Calculated properties

We ran GGA-PBEsol on tetragonal ZrNi₂SiGe (I4mm, No. 107) and found that its formation energy is -0.76 eV per atom.
When rhombohedral Nb₂VN₃ (R32, No. 155) (+1.6% uniaxial strain along [1-100]) is calculated with WC, the calculated band gap is 0.00 eV.
We ran MACE-MPA-0+D3(BJ) (machine-learned potential) on triclinic CaHfSiGeO₇ (P1, No. 1) and found that its volume is 13.0 Å³ per atom.
When orthorhombic CsAuS₂ (Cmcm, No. 63) is calculated with TPSS, the formation energy is -0.59 eV per atom.